low-density amorphous InGaZnO4 (4.75 g/cm³), O atom (neighbours Zn at 1.89 Å (which has 4 O), In at 2.06 Å (5 O), In at 2.11 Å (5 O); H at 2.29 Å; 2.29 Å from the defect) at interstitial H (charge 0; as H on metal; nearest metals In at 2.3 Å, In at 2.5 Å, In at 2.6 Å, Ga at 2.7 Å and In at 2.8 Å)
functional: LAK on r²SCAN geometries
remark: a learned potential made the glass; the structure isn't a minimum in HSE06; this form is never the stable one in HSE06
s-channel spin population in the atom's projector augmented-wave sphere: 0.006 electrons
atomic p spin population (PAW sphere): 0.083 electrons